Calculations on a H–Y defect pair (H_i–Y_Hf) in ferroelectric orthorhombic HfO2 (q = -2, point group C1) with HSE06 at r2SCAN's lattice yield a mean H–Hf distance over 2 neighbors of the defect H atom in a 96-site cell with one k-point of 2.024 Å.